Calculated properties

When the reaction HI* → H* + I* on Ir(111) precovered with 2.5 Me-amd per nm² (1.61 nm² cell, Me-amd: N,N'-dimethylacetamidinate) is calculated with optB88-vdW//rev-vdW-DF2 (remark: the same calculation in rev-vdW-DF2 missed its lab check on clean surfaces' barriers; any barrier to entering the layer is left out; the saddle is mainly another motion than the bond's breaking), the E$_a$,app (from the gas-phase reactant) is -0.48 eV. We ran optB88-vdW on rev-vdW-DF2 geometries on an ordered monolayer of the thiol C6H6S (R-SH → RS* + H*, R = phenyl, H* on a surface anion) on bare β-Ga2O3(010) (2.91 molecules per nm², 2 per cell) (remark: not checked against measurements; the uncoated surface has a lower, rebuilt form) and found that its per-molecule reaction energy ΔE$_r$ (from the uncoated surface and gaseous reactant, ΔE$_r$ < 0 favorable) is -2.64 eV. When an NbOI2-type monolayer of TaOClI (Cl above, I below) (in a form with no polar shift, on its own relaxed lattice) is calculated with r2SCAN+rVV10 (remark: not checked against measurements; it has no polar well), the E$_{tot}$ − E$_{tot}$(polar) is 0.0 meV per 8-atom cell. We ran RPBE//r2SCAN+rVV10 on the reaction Et* → CH2=CH2* + H* (ligand's decomposition on a metal; following C2H6 → Et* + H) on clean Ta(110) (1.23 nm² slab cell) and found that its activation energy E$_a$ is 0.32 eV and its E$_a$,rev is 0.74 eV. We ran rev-vdW-DF2 on the band of the Mo-Cl stretch of Cl bonded to Mo (mixed with the skeletal bend at Hf bonded to N and six O; one mode per cell) at the reacting site after the step N-H* + MoO2Cl2 → N-MoO2Cl* + HCl on aminated monoclinic HfO$_2$(001) with 3.8 bridging NH$_2$ and 3.8 bridging OH per nm² (lateral cell size 1.1 nm²) (remark: not checked against measurements; the product may have lower forms; less sure, as it couples to atoms that were held) and found that its IR intensity per cell from the dynamic dipole normal to the surface is 25 km/mol. We ran r2SCAN on a free-standing 0.93 nm diameter [100] nanowire of W2N in I41/amd (24 atoms per repeat, as W16N8) and found that its N(E$_F$) is 0.438 states/(eV atom). When missing O atom with S added, near the boundary of amorphous HfO$_2$ on amorphous InGaZnO$_4$ (5.7 Å from interface 1 on the amorphous HfO$_2$ side) is calculated with r2SCAN (remark: one site in one model; one charge is only metastable; the defect moves or rebonds away from this site; includes a wider rearrangement of the stack; its depth differs with its charge; the same calculation in HSE06 missed its lab check), the E(+2/+1) − E$_V$, with E$_V$ of amorphous InGaZnO$_4$ is 2.64 eV. We ran r2SCAN on Si$_2$N$_2$O (disilicon dinitride oxide) in Cmc2$_1$, no. 36 (sinoite, cell setting a > b > c, stretched along [100] with the remaining stresses relaxed) (remark: this method missed its lab check; in r2SCAN an instability sets in before the peak) and found that its ideal strength in tension (first peak of the true stress vs. strain curve) is 73.6 GPa and its ideal strength to Young's modulus ratio is 0.249. When the reaction Ga(NH3)* + NH3(g) → Ga(NH3)2* at a top Ga atom (originally bonded to 5 F) on glassy GaF$_3$ (lateral cell area of 1.39 nm²) is calculated with ωB97M-V//r2SCAN+rVV10 (remark: not checked against measurements; one site of one small amorphous model), the reaction energy for uptake of the ligand is -1.82 eV. We ran PBEsol on r2SCAN geometries on dissolved Cd in TaC in Fm-3m (rich limits set by the pure elements or spontaneous vacancies, ignoring other compounds) (remark: the same calculation in r2SCAN missed its lab check; this route is in doubt) and found that its equilibrium activation energy Q for diffusion via Ta vacancies in the Ta-rich limit, measured from its lowest-energy site is 8.65 eV and its C-rich equilibrium activation enthalpy of diffusion via V_Ta, with its most stable site as the zero of energy is 8.22 eV. We ran r2SCAN molecular dynamics on the recoil ejection of AlF from the surface of fluorinated α-Al2O3(0001), with 15.3 bridging F per nm², then modified (O replaced by 2 F: 0.7 per nm²) (single 17.78 eV recoil event, entire AlF fragment knocked perpendicularly away from the surface, initially held by 3 Al–F bonds with its Al atom 1.63 Å lower than the highest atom, lateral cell area 1.37 nm², 0 K) and found that its change in potential energy ΔU at t = 6.27 fs is 1.92 eV, its change in potential energy ΔU at t = 12.79 fs is 5.25 eV, its change in potential energy ΔU at t = 20.15 fs is 8.44 eV, its change in potential energy ΔU at t = 29.85 fs is 11.37 eV, its change in potential energy ΔU at t = 43.74 fs is 12.56 eV and its change in potential energy ΔU at t = 59.68 fs is 13.99 eV. We ran r2SCAN+rVV10 on Rh4 adsorbed on single-layer 1T-PtSe$_2$ (lowest-energy isomer identified, without surface reaction) (remark: this method missed its lab check; rests on an intact structure that is metastable against reacting with the surface) and found that its energy gain per atom on clustering of isolated adatoms (positive if clustering is favourable) is 0.60 eV. When the recoil ejection of Ga(OH2) from the surface of a-InGaZnO$_4$ dosed with 12.0 HCl per nm², starting from the bare surface (center-of-mass impulse on Ga(OH$_2$) along the outward normal, with its Ga atom 6.90 Å below the highest atom and 4 Ga-O bonds to the substrate, cell area 1.16 nm², T = 0 K) is calculated with r2SCAN+rVV10 on r2SCAN geometries (remark: not checked against measurements; a learned potential made the glass), the unrelaxed removal energy of neutral Ga(OH$_2$) (all atoms fixed) is 14.76 eV. We ran r2SCAN molecular dynamics on the recoil ejection of F from the surface of GaN(0001) with 0.75 ML F (three per four top-layer Ga atoms) (PKA: F with 2 F–Ga bonds to the surface, depth from topmost atom: 0.50 Å, direction: outward normal, cell: 1.05 nm², temperature: 0 K) (remark: not checked against measurements; the fragment may still share charge with the slab where its flight was stopped; from the kinematics of one elastic head-on hit from behind, so not a sputtering threshold) and found that its He ion energy at which the maximum energy transfer equals the threshold recoil energy is 10.7 eV, its Ne ion energy at which the maximum energy transfer equals the threshold recoil energy is 6.16 eV, its Ar ion energy at which the maximum energy transfer equals the threshold recoil energy is 7.05 eV, its Kr ion energy at which the maximum energy transfer equals the threshold recoil energy is 10.2 eV, its Xe ion energy at which the maximum energy transfer equals the threshold recoil energy is 13.9 eV and its threshold electron energy for knock-on ejection is 50.8 keV. We ran r2SCAN on Zn2SnO4 (P4122) with H on 6.25% of the O sites (3.1×10²¹ cm⁻³) (periodic array of neutral dopants, site beside 3 Zn and 1 Sn, at the undoped r2SCAN lattice, site symmetry 1) (remark: not checked against measurements) and found that its lattice strain parallel to c on releasing the cell constraint is 1.079 %, its relative linear expansion perpendicular to c expected on cell optimization is 0.115 %, its (Δa/a)/N$_{dopant}$ is 1.41 Å^3 and its calculated energy gap change attributable purely to doping-induced lattice strain is -0.074 eV. When dissolved Bi in Ti in P63/mmc is calculated with r2SCAN (remark: this method missed its lab check on differences between solutes), the equilibrium activation energy for diffusion by the vacancy mechanism, relative to its most stable site is 2.57 eV. When (CH$_3$)$_3$CNH$_2$ on the methylcyclopentadienyl-modified Ru(0001) slab (initial MeCp surface density 1.9 per nm²) (simulation cell of 1.59 nm² in the surface plane) is calculated with rev-vdW-DF2 (remark: this method missed its lab check on clean surfaces; the clean surface's cell may differ in width), the ΔΔE_ads vs. clean surface (positive = weaker binding) is 0.32 eV. We ran collision-limit rate theory on CCSD(T)//ωB97X-D3(BJ) on the homogeneous gas-phase protolytic reaction between Zr(NH$_2$)$_3$Cl and NH$_3$ producing Zr(NH$_2$)$_4$ and HCl (remark: the same calculation in ωB97M-V missed its lab check on rates; no saddle was found, and the real rate may be far lower) and found that its upper bound on log10 k$_{HPL}$ at 100 °C (k in cm³/molecule/s) is -24.6, its upper bound on log10 k$_{HPL}$ at 200 °C (k in cm³/molecule/s) is -21.3, its upper bound on log10 k$_{HPL}$ at 300 °C (k in cm³/molecule/s) is -19.1 and its upper bound on log10 k$_{HPL}$ at 400 °C (k in cm³/molecule/s) is -17.5. When a single Pd adatom at a square-microfacet (A-type) step on the Ni(111) surface is calculated with RPBE (remark: the same calculation in r2SCAN+rVV10 missed its lab check on barriers), the migration barrier on the upper terrace, by hopping is 0.070 eV, the diffusion barrier for hopping along the lower step edge is 0.336 eV, the activation energy for hopping down over the step edge, starting at the upper edge is 0.587 eV, the Ehrlich–Schwoebel barrier for hopping (step-descent saddle energy minus terrace saddle energy) is 0.478 eV, the descent saddle-point energy for the exchange mechanism, relative to the upper-edge adsorption site is 0.465 eV and the E$_{ES}$ (exchange), descent saddle relative to terrace saddle is 0.356 eV. When N on O's site with added H near the interface of amorphous SiO$_2$ on amorphous InGaZnO$_4$ (model 2) (3.5 Å from interface 2 on the amorphous InGaZnO$_4$ side) is calculated with HSE06 (remark: one site in one model; the passivant doesn't stay bonded at the defect; includes a wider rearrangement of the stack; an unsure charge correction; its depth differs with its charge; this method missed its lab check), the E(+6/+4) − E$_V$, with E$_V$ of amorphous InGaZnO$_4$ is 1.06 eV and the E(+4/0) − E$_V$, with E$_V$ of amorphous InGaZnO$_4$ is 1.13 eV. When a Mg interstitial in Mo$_2$C (molybdenum hemicarbide) in Pbcn, no. 60 is calculated with r2SCAN (remark: not checked against measurements), the Mg defect formation energy (reference: elemental bulk Mg) is 5.66 eV. We ran r2SCAN molecular dynamics on one impact of a neutral 50 eV Ar atom on MoS$_2$ monolayer (55° off-normal incidence, aimed along a line 1.18 Å from one top-layer S atom and 1.53 Å from another, substrate temperature 0 K, depths relative to the highest substrate atom, negative above it) (remark: one trajectory, not a mean) and found that its depth coordinate of the projectile at time 0.8 fs is -3.60 Å, its depth coordinate of the projectile at time 5 fs is -3.23 Å, its depth coordinate of the projectile at time 9.2 fs is -2.86 Å, its depth coordinate of the projectile at time 13.4 fs is -2.49 Å, its depth coordinate of the projectile at time 17.6 fs is -2.12 Å and its depth coordinate of the projectile at time 21.9 fs is -1.76 Å. When an ordered monolayer of the silanetriol C8H20O3Si (O-H* + R-Si(OH)3 → O-Si(OH)2R* + H2O, R = octyl) on α-quartz SiO2(10-10) with 7.6 vicinal silanols per nm² (surface density 3.82 molecules per nm², 1 in each cell) is calculated with optB88-vdW on rev-vdW-DF2 geometries (remark: not checked against measurements; the silanes aren't cross-linked), the per-molecule reaction energy ΔE$_r$ (from the uncoated surface and gaseous reactant, ΔE$_r$ < 0 favorable) is -1.59 eV. We ran HSE06 on an Al vacancy near the interface of pseudomorphic Al0.25Ga0.75N on GaN(0001) (1.6 Å into the Al0.25Ga0.75N from interface 1, the Ga face, (0001), of GaN against Al0.25Ga0.75N, at a site bonded to 4 N) (remark: one site in one model; the defect moves or rebonds away from this site; this method missed its lab check) and found that its 14N isotropic hyperfine interaction at the main spin-bearing atom, charge state +4 is 33.8 MHz. We ran PBE0-D3(BJ)/SMD//B3LYP-D4 on the aqueous cleavage of the Si-O bond of Si(OSiH3)(OH)2-OSiH3 (a cluster model of SiO2) by F⁻ (2 further explicit waters, etchant at 1 mol/L, associative path) (remark: this method missed its lab check; the change with temperature is unreliable) and found that its log10 of the Eyring rate constant per bond (s⁻¹) at 80 °C and 1 M etchant is 3.4. We ran r2SCAN+rVV10 on a short-circuited W(110)/wurtzite Al$_{0.67}$Sc$_{0.33}$N(0001)/W(110) capacitor (8 cation planes thick, ordered alloy with zigzag chains of the rarer cation, bcc W strained to fit the film, abrupt single-domain model, with 1 N added for each outermost cation at its top interface, polarized toward the top interface, planes counted from the interface that the polarization points away from) (remark: not checked against measurements) and found that its layer-averaged cation Bader charge (cation layer 7) is 2.22 e and its layer-averaged cation Bader charge (cation layer 8) is 2.24 e. We ran r2SCAN with HSE06 band edges on Si on P's site in GaAl3P4 in P-43m (an ordered alloy) (remark: this method missed its lab check) and found that its ε(+1/0) − E$_v$ is 0.25 eV, its donor ionization energy (+1/0) is 2.05 eV, its acceptor ionization energy (0/-1) is 0.74 eV and its E$_c$ − ε(0/-1) is 1.57 eV. When monoclinic (P21/c) ZrO2 with Sc on 6.25% of the cation sites and Cl on 3.12% of the anion sites (stress-free, one quasi-random Zr30Sc2O62Cl2 cell) is calculated with PBEsol (remark: not checked against measurements), the ΔE relative to the polar Pca2_1 phase is -56.5 meV per formula unit. When ZrC (zirconium(IV) carbide) in Fm$\bar{3}$m, no. 225 ((110)[1$\bar{1}$0] shear loading, all other σ$_{ij}$ = 0) is calculated with RPBE, the Cauchy shear stress τ under 1.4% shear deformation is 2.33 GPa, the Cauchy shear stress τ under 3.5% shear deformation is 5.78 GPa, the Cauchy shear stress τ under 7% shear deformation is 11.3 GPa and the Cauchy shear stress τ under 10.5% shear deformation is 16.1 GPa. When CHCHCCHCH* → CHCHCCHC* + H* on η2-CuAl(001) (Al/Cu-terminated, axis convention b < c < a) is calculated with harmonic transition-state theory on rev-vdW-DF2 (remark: this method missed its lab check on barriers), the log10 of the forward rate constant in s⁻¹ at 200 °C is -5.5, the log10 of the forward rate constant in s⁻¹ at 300 °C is -2.2, the log10 of the forward rate constant in s⁻¹ at 400 °C is 0.2 and the lg(k$_{rev}$/s⁻¹) at 300 °C, site-normalised, unit coverages is 5.8. We ran r2SCAN+rVV10 on a single silver atom on the (111) face of rhodium (remark: this method missed its lab check on metal adatoms; the slab's magnetism may be an artefact) and found that its E$_{ad}$, free-atom reference (negative for exothermic adsorption) is -2.864 eV. When the band of the antisymmetric C-H stretch of CH3 bonded to C (2 modes per cell) at the reacting site after the step N-H* + Ru(EtCp)(dmpd) → N-Ru(EtCp)* + Hdmpd (dmpd = 2,4-dimethylpentadienyl) on β-Si$_3$N$_4$(0001) with NH$_2$ and NH coverages of 6.0 and 6.0 nm⁻² (lateral cell size 1.5 nm²) is calculated with PBEsol (remark: not checked against measurements; the product may have lower forms; rough, from few k-points), the IR intensity per cell summed over both in-plane directions is 39 km/mol.